Simulation summary

formula  space group  theory  remark  ΔHf [eV/atom]  experiment
BN  Fm-3m, No. 225  rVV10  -  0.59  BN (phase not stated): formation enthalpy = -252 kJ/mol (298 K)
In4PAsSb2  P1, No. 1  LDA  doubtful: it includes the strain energy of another functional's geometry  -0.10  -
Zr3TaC4  R-3m  PET-OMat-S (machine-learned potential)  -  -0.88  -
Hf2CoGeSi3  Cmcm, No. 63  PBE  -  -0.59  -
HgZnTe2  P3m1  LDA  -  -0.26  -
tantalum niobium vanadium carbide (Ta5NbV2C8)  P2/m, No. 10  PBE  -  -0.58  -
lutetium gallium aluminum oxide (Lu2GaAlO6)  R3, No. 146  PBEsol  -  -3.15  -
calcium aluminum hafnium oxide (CaAl2HfO6)  P4/mmm, No. 123  MACE-MPA-0+D3(BJ) (machine-learned potential)  -  -3.15  -
yttrium aluminum germanide (YAl2Ge2)  P-3m1, No. 164  PBE  -  -0.43  -
ZrSi  Cmmm  vdW-DF-cx  -  -0.65  ZrSi (FeB type, Pnma): formation enthalpy = -37 kcal/mol (298 K)
LiInPCl  P-6m2, No. 187  PET-MAD-S 1.6 (machine-learned potential)  -  -0.51  -
In-W compound InW3  Fm-3m, No. 225  PET-MAD-S 1.6 (machine-learned potential)  -  0.59  -